PBEsol on HSE06 geometries predicts that Fe on a lattice site in Ge (germanium) (at the measured lattice, charge -2, spin 2, about D2d symmetry, nucleus: Ge with 4 Ge at 2.43 to 2.46 Å, 4.01 Å from the atom with the most spin, mean of 4 alike) (remark: another electronic state than HSE06's; the isotropic part lacks core polarization) has a ⁷³Ge Fermi contact hyperfine interaction of -5.30 MHz and a b(⁷³Ge) (hyperfine tensor with A∥ = a + 2b) of -0.33 MHz.